{"formula": "LiLa2NbO6", "sg": "P21/c", "xc": "r2SCAN", "remark": "doubtful", "hole mass (harmonic mean over directions) [m_e]": 2.425}
{"formula": "cubic MgBe3Se4", "sg": "P-43m", "xc": "r2SCAN", "hole mass (harmonic mean over directions) [m_e]": 0.457}
{"formula": "monoclinic C9H9ClO3", "sg": "P21", "case": "at 0.5 GPa", "xc": "r2SCAN+D3(BJ)", "hole mass (harmonic mean over directions) [m_e]": 2.423}
{"formula": "orthorhombic ordered Cd0.75Hg0.25S", "sg": "Amm2", "case": "+1.5% biaxial strain in the (010) plane", "xc": "r2SCAN", "hole mass (harmonic mean over directions) [m_e]": 0.407, "median energy of the optical transitions [eV]": 5.457, "energy relative to the unstrained cell [meV/atom]": 2.713, "mean in-plane stress, positive in tension [GPa]": 1.149}
{"formula": "monoclinic C14H8S2", "sg": "P21/c", "case": "at 4 GPa", "xc": "SCC-DFTB+LJ (tight binding)", "hole mass (harmonic mean over directions) [m_e]": 3.368}
{"formula": "orthorhombic CSe2 (carbon diselenide)", "sg": "Pbcn", "xc": "rev-vdW-DF2", "remark": "doubtful", "hole mass (harmonic mean over directions) [m_e]": 0.721}
{"formula": "cubic GeH4 (monogermane)", "sg": "I-43m", "xc": "r2SCAN+D3(BJ)", "remark": "doubtful", "hole mass (harmonic mean over directions) [m_e]": 1.139}
{"formula": "monoclinic Ba2Si3O8 (dibarium trisilicate)", "sg": "P21", "case": "+0.75% biaxial strain in the (001) plane", "xc": "TASK", "remark": "doubtful", "hole mass (harmonic mean over directions) [m_e]": 6.497}
{"formula": "ilmenite-type zinc metasilicate", "sg": "R-3", "case": "-1% biaxial strain in the (10-10) plane", "xc": "SG4", "remark": "doubtful", "hole mass (harmonic mean over directions) [m_e]": 2.016}
{"formula": "tetragonal SrTa2O6 (strontium metatantalate)", "sg": "P4/mmm", "case": "+1% biaxial strain in the (001) plane", "xc": "r2SCAN", "remark": "doubtful", "hole mass (harmonic mean over directions) [m_e]": 1.471}
{"formula": "MgCdHg2S4", "sg": "P3m1", "xc": "PBEsol", "remark": "doubtful: the gap is so narrow that the bands may be inverted", "hole mass (harmonic mean over directions) [m_e]": 0.158}
{"formula": "Cs4Cu2PBi", "sg": "Amm2", "xc": "PBEsol", "hole mass (harmonic mean over directions) [m_e]": 1.050, "median energy of the optical transitions [eV]": 3.029}